Simulation summary

- SnGeSb2S5 in R3m: rVV10 (remark: without LO-TO splitting) highest phonon wavenumber at q = 0 (without LO–TO splitting) 276 cm^-1